Simulation summary

- Sr3Sn2O7 (Cmmm): MACE-MPA-0 (machine-learned potential) (remark: doubtful: it relaxed to a cell whose proportions differ from the given one's by over 8%; without LO-TO splitting) highest Γ-point phonon frequency 709 cm^-1
- Hg2Zn3SSe4 (R3m): PBEsol (remark: without LO-TO splitting) highest Γ-point phonon frequency 309 cm^-1
- HfNb2Si2C5 (R3m, rhombohedral): PET-OMat-S (machine-learned potential) (remark: without LO-TO splitting) highest Γ-point phonon frequency 806 cm^-1
- CaMgIn (P4/nmm, tetragonal), at 4 GPa: PET-OMat-S (machine-learned potential) (remark: without LO-TO splitting) highest Γ-point phonon frequency 260 cm^-1
- PbSiGe6 (I-4, tetragonal), +1% biaxial strain in the (001) plane: GFN1-xTB (tight binding) (remark: without LO-TO splitting) highest Γ-point phonon frequency 273 cm^-1
- Li2LaAlO4 (I-42m, tetragonal): HSE06 (remark: without LO-TO splitting) highest Γ-point phonon frequency 703 cm^-1
- V4SiC2S (P-6m2, hexagonal): PBEsol (remark: without LO-TO splitting) highest Γ-point phonon frequency 682 cm^-1
- ordered Si0.5Ge0.125Sn0.375 (R3m, rhombohedral): GFN1-xTB (tight binding) (remark: without LO-TO splitting) highest Γ-point phonon frequency 380 cm^-1
- CaCdMgSi2 (I-4m2): PBEsol (remark: without LO-TO splitting) highest Γ-point phonon frequency 423 cm^-1
- LaHS2 (P2_1/m, monoclinic), -1% uniaxial strain along [100]: r2SCAN (remark: without LO-TO splitting) highest Γ-point phonon frequency 2678 cm^-1
- MnFe2 (Cmcm), +2.4% biaxial strain in the (100) plane, other dimensions held: PBEsol (remark: without LO-TO splitting) highest Γ-point phonon frequency 289 cm^-1
- NbTiAl (Imma, orthorhombic): PET-OMat-S (machine-learned potential) (remark: without LO-TO splitting) highest Γ-point phonon frequency 482 cm^-1
- YCuOS (P4/nmm, tetragonal), at 5 GPa: r2SCAN (remark: without LO-TO splitting) highest Γ-point phonon frequency 574 cm^-1
- indium antimonate (I-4, tetragonal): r2SCAN (remark: doubtful: it relaxed to a cell whose proportions differ from the given one's by over 8%; without LO-TO splitting) highest Γ-point phonon frequency 827 cm^-1
- Cu2CdGeSeTe3 (Cm, monoclinic), +0.75% biaxial strain in the (001) plane: PBEsol (remark: without LO-TO splitting) highest Γ-point phonon frequency 231 cm^-1
- PbCdSn2Se4 (P2/m, monoclinic), +1.6% biaxial strain in the (001) plane, other dimensions held: PET-OMAD-S (machine-learned potential) (remark: without LO-TO splitting) highest Γ-point phonon frequency 141 cm^-1
- ordered AgIn0.5Al0.5SSe (C2, monoclinic): r2SCAN (remark: without LO-TO splitting) highest Γ-point phonon frequency 423 cm^-1
- PbMg4SeTe4 (I4/mmm, tetragonal), at 4 GPa: r2SCAN (remark: without LO-TO splitting) highest Γ-point phonon frequency 242 cm^-1
- Zr2MgIn (Pmmm, orthorhombic): HSE06 (remark: without LO-TO splitting) highest Γ-point phonon frequency 251 cm^-1
- La2Ag2O5 (C2/m, monoclinic): PBEsol (remark: without LO-TO splitting) highest Γ-point phonon frequency 566 cm^-1
- K7TaO6 (R3, rhombohedral): r2SCAN (remark: without LO-TO splitting) highest Γ-point phonon frequency 634 cm^-1
- Cd2Sn2SSe3 (Pmm2), on the lattice of Pb2Sn2SSe3: MACE-MPA-0 (machine-learned potential) (remark: without LO-TO splitting) highest Γ-point phonon frequency 205 cm^-1
- CaNi2Sn2O7 (I4/mmm, tetragonal): r2SCAN (remark: not the ground state; without LO-TO splitting) highest Γ-point phonon frequency 855 cm^-1
- Ag2Cu2InSn (I4mm, tetragonal), on the lattice of Pd2Cu2InSn: MACE-MPA-0 (machine-learned potential) (remark: without LO-TO splitting) highest Γ-point phonon frequency 199 cm^-1